Simulation summary

Sr$_2$SnO(PO$_4$)$_2$ (space group C2/c), 119Sn Mössbauer spectroscopy / DFT-r2SCAN / isomeric shift of Sn referred to CaSnO$_3$ or SnO$_2$ 0.07 mm/s / quadrupole splitting (QS) at the Sn site 1.91 mm/s / main component V$_{zz}$ of the EFG tensor at Sn -23.0 ×10²¹ V/m² / asymmetry parameter of the electric field gradient at Sn 0.04
ZrTi2Al5 (space group I4/mmm) / DFT-r2SCAN (remark: metallic, and in good metals electrons carry most of the heat) / Pugh's ductility index (B/G) 1.34 / longitudinal speed of sound 7.56 km s⁻¹ / transverse wave speed c$_T$ 4.62 km s⁻¹ / mean sound velocity v$_m$ 5.10 km s⁻¹ / Debye temperature θ$_D$ 595 K / minimum phonon thermal conductivity 1.4 W/m·K